rev-vdW-DF2 gives 4L WS2 (AbA/CaC/AbA/BaB) (site letters run upward through the stack, cations lowercase and anions uppercase) (remark: not checked against measurements) a spacing between the facing atomic planes of layers 1 and 2 (from the bottom) of 3.052 Å, a spacing between the facing atomic planes of layers 2 and 3 (from the bottom) of 3.050 Å and a spacing between the facing atomic planes of layers 3 and 4 (from the bottom) of 3.056 Å.
r2SCAN+rVV10 gives a 4-layer stack of MoS2 in AbA BcB CaC BcB stacking (sites lettered from the bottom, anions in capitals) a spacing between the facing atomic planes of layers 1 and 2 (from the bottom) of 3.102 Å, a spacing between the facing atomic planes of layers 2 and 3 (from the bottom) of 3.094 Å and a spacing between the facing atomic planes of layers 3 and 4 (from the bottom) of 3.102 Å.
optB86b-vdW predicts that a 5-layer stack of BN in Ab Bc Cb Ac Cb stacking (site letters run upward through the stack, cations lowercase and anions uppercase) (remark: not checked against measurements) has a spacing between the facing atomic planes of layers 1 and 2 (from the bottom) of 3.260 Å, a spacing between the facing atomic planes of layers 2 and 3 (from the bottom) of 3.267 Å, a spacing between the facing atomic planes of layers 3 and 4 (from the bottom) of 3.248 Å and a spacing between the facing atomic planes of layers 4 and 5 (from the bottom) of 3.255 Å.
rev-vdW-DF2 gives a 5-layer stack of WSe2 in AbA CaC AcA CaC AcA stacking (site letters run upward through the stack, cations lowercase and anions uppercase) (remark: not checked against measurements) a spacing between the facing atomic planes of layers 1 and 2 (from the bottom) of 3.187 Å, a spacing between the facing atomic planes of layers 2 and 3 (from the bottom) of 3.179 Å, a spacing between the facing atomic planes of layers 3 and 4 (from the bottom) of 3.179 Å and a spacing between the facing atomic planes of layers 4 and 5 (from the bottom) of 3.178 Å.